First-principles data

formula, symmetry, system, theory, remark, result
β-Ga2O3, C2/m, "Li_Ga center, charge 0, spin 1, on the Ga site with 4 O at a mean 1.84 Å, about C1 symmetry, nucleus: O with 2 Ga at 1.89 to 2.01 Å and 1 Li at 1.94 Å, 2.98 Å from the atom with the most spin", r2SCAN on HSE06 geometries, -, ¹⁷O quadrupole coupling constant -10.9 MHz; net spin within the atom's Voronoi cell 0.756 electrons
ordered Hf0.5Zr0.5O2, Pc, "Au_Hf center, polar orthorhombic phase, Hf and Zr in alternate (001) planes, charge -2, spin 1/2, about C1 symmetry, nucleus: O with 2 Zr at 2.10 to 2.30 Å and 2 Hf at 2.15 to 2.23 Å, 4.46 Å from the atom with the most spin", r2SCAN on HSE06 geometries, -, ¹⁷O quadrupole coupling constant -1.46 MHz; net spin within the atom's Voronoi cell 0.010 electrons
alpha-Al2O3, R-3c, "(F_O + F_O) complex, charge +1, spin 1/2, about C2 symmetry, nucleus: O with 4 Al at 1.80 to 1.99 Å, 1.8 Å from the atom with the most spin, mean of 2 alike, the lower in isotropic coupling's size of 2 such", r2SCAN on HSE06 geometries, this charge is never the stable one, ¹⁷O quadrupole coupling constant 2.08 MHz; net spin within the atom's Voronoi cell 0.004 electrons
baddeleyite-type HfO2, -, "(In_Hf + Li_i) complex, charge -1, spin 1/2, about C1 symmetry, nucleus: O with 4 Hf at 2.12 to 2.28 Å, 2.14 Å from the atom with the most spin", r2SCAN on HSE06 geometries, this charge is never the stable one, ¹⁷O quadrupole coupling constant -0.50 MHz; net spin within the atom's Voronoi cell 0.081 electrons
monoclinic ZrO2, -, "W_Zr center, charge +1, spin 1/2, about C1 symmetry, nucleus: O with 1 W at 2.04 Å and 3 Zr at 2.19 to 2.33 Å, 2.04 Å from the atom with the most spin", r2SCAN on HSE06 geometries, -, ¹⁷O quadrupole coupling constant -2.29 MHz; net spin within the atom's Voronoi cell 0.023 electrons
zincite (ZnO), -, "Ir_Zn center, charge +1, spin 1, about Cs symmetry, nucleus: O with 4 Zn at 1.96 to 1.97 Å, 5.11 Å from the atom with the most spin, mean of 2 alike", r2SCAN on HSE06 geometries, -, ¹⁷O quadrupole coupling constant -0.15 MHz; net spin within the atom's Voronoi cell 0.007 electrons
zircon (ZrSiO4), -, "(N_O + V_O) complex, charge +2, spin 1/2, about Cs symmetry, nucleus: O with 1 Si at 1.63 Å and 2 Zr at 2.15 to 2.21 Å, 2.97 Å from the atom with the most spin, mean of 2 alike", HSE06, "the sign means little, as η is near 1", ¹⁷O quadrupole coupling constant -2.61 MHz; η_Q 0.91
rutile TiO2, P42/mnm, "Os on Ti's site, charge 0, spin 1, about D2h symmetry, nucleus: O with 3 Ti at 1.90 to 1.99 Å, 5.39 Å from the atom with the most spin, mean of 4 alike", r2SCAN on HSE06 geometries, "the sign means little, as η is near 1", ¹⁷O quadrupole coupling constant 1.37 MHz
hafnon (HfSiO4), -, "(P_Si + Ti_Hf) complex, charge 0, spin 1/2, about C2v symmetry, nucleus: O with 1 Si at 1.62 Å, 1 Hf at 2.10 Å and 1 Ti at 2.14 Å, 2.14 Å from the atom with the most spin, mean of 2 alike", HSE06, "the sign means little, as η is near 1", ¹⁷O quadrupole coupling constant -2.83 MHz; η_Q 0.92
α-quartz GeO2, -, "Mg_Ge center, charge +1, spin 3/2, about C2 symmetry, nucleus: O with 1 Ge at 1.82 Å and 1 Mg at 1.97 Å, with the most spin, mean of 2 alike", r2SCAN on HSE06 geometries, "a lower, rearranged state exists; the ground state is unsure", ¹⁷O quadrupole coupling constant -13.4 MHz; net spin within the atom's Voronoi cell 0.853 electrons
cubic Y2O3, -, "Ca_Y center, charge 0, spin 1/2, on the Y site with 6 O at a mean 2.28 Å, about C1 symmetry, nucleus: O with 4 Y at 2.22 to 2.37 Å, 2.99 Å from the atom with the most spin", r2SCAN on HSE06 geometries, "a lower, rearranged state exists", ¹⁷O quadrupole coupling constant 1.19 MHz; net spin within the atom's Voronoi cell 0.058 electrons